First-principles data

Formula & Symmetry & Theory & Magnetic moment per atom [μ_B/atom] \\
\hline
FeNiLi$_2$ & #99 & GGA-PBEsol & 0.67 \\